formula & case & method & remark & result \\
\hline
amorphous InGaZnO$_4$ with a low mass density of 5.53 g cm⁻³ & O atom (neighbours Ga at 1.88 Å (which has 4 O), Zn at 1.91 Å (5 O), In at 2.06 Å (5 O); 2.45 Å from the defect) at an O vacancy holding one H (charge -1; as H on metal; the missing O was bonded to 1 In, 1 Ga and 2 Zn; nearest metals Zn at 1.9 Å, Ga at 1.9 Å, In at 2.3 Å, Zn at 2.4 Å and Ga at 3.5 Å) & HSE06 on r2SCAN geometries & such values missed their lab check; a learned potential made the glass; it may ionize in a larger cell; metals trap two of the electrons, and in HSE06 such forms are almost never as stable as charge +1 & ¹⁷O C_Q 6.22 MHz; η$_Q$ 0.20 \\
amorphous In-Ga-Zn oxide (In:Ga:Zn = 1:3:2) & O atom (bonded to 1 In, 2 Ga and 1 Zn; 2.93 Å from the defect) at an O vacancy (charge 0; the missing O was bonded to 1 In, 1 Ga and 1 Zn; nearest metals Ga at 1.4 Å, Zn at 1.6 Å, In at 2.4 Å, Ga at 3.1 Å and In at 3.4 Å) & LAK on r2SCAN geometries & such values missed their lab check; a learned potential made the glass & ¹⁷O C_Q 2.97 MHz \\